CsNa<sub>2</sub>Bi (Pmmn) (-1% strain applied along the [010] axis) was studied in HSE, where its longest distance from Na to its first shell of neighbours equals 3.288 Å.